| compound | symmetry | experiment | method | result |
|---|---|---|---|---|
| BaPdF4 | I4/mcm | - | r2SCAN+rVV10 | volume 17.0 Å³ per atom |
| BeIr2SiU | P4/nmm | - | r2SCAN | mass density 14.02 g/cm³; energy above the lowest-energy combination of other phases -19 meV atom⁻¹; energy of cohesion 6.47 eV atom⁻¹; total DOS at the Fermi energy 0.37 per eV per atom |
| F6SiSr | Cmc21 | - | r2SCAN | maximum longitudinal piezoelectric stress coefficient 0.50 C/m2; maximum longitudinal piezoelectric strain coefficient 8.6 pC/N; piezoelectric voltage coefficient g33 along the direction of its maximum 128.4 mV m/N; maximum shear-mode piezoelectric charge coefficient 9.3 pC/N; hydrostatic piezoelectric coefficient dh 2.4 pC/N; largest squared coupling factor of the longitudinal thickness mode 4.5 % |
| STe3Zn4 | Pmn21 | - | DD-RSH-CAM with spin-orbit coupling | calculated Eg 2.62 eV |
| AlFeMn6Si2 | Cmcm | - | r2SCAN | total magnetic moment per atom 0.00 Bohr magnetons per atom |
| Li3AsO4 | Pmn21 | - | PBE | calculated Eg 4.31 eV |
| Ag2GeTe3 | Imm2 | Ag2GeTe3 (phase not stated): band gap 0.25 eV (thermal gap, transport) | HSE06 | calculated Eg 0.00 eV |
| 211 MAX phase AlCV2 | - | - | PBE | volume 12.0 Å³ per atom |
| La3RuSn6 | Cmcm | - | r2SCAN | mass density 7.39 g/cm³; energy above the lowest-energy combination of other phases -4 meV atom⁻¹; energy of cohesion 4.47 eV atom⁻¹; total DOS at the Fermi energy 0.52 per eV per atom |
| Sr2TaVO6 | C2 | - | r2SCAN+U | formation energy from the elements -3.23 eV atom⁻¹ |
| NaBaVO4 | P3m1 | - | r2SCAN+U | volume 15.3 Å³ per atom |
| Co2Cs2Te4Zn | P42/nnm | - | r2SCAN+rVV10 | max. AM spin splitting 0.46 eV; average altermagnetic (AM) splitting of opposite-spin bands 0.084 eV; energy of the lowest non-altermagnetic order relative to the lowest altermagnetic order 1.2 meV per magnetic atom |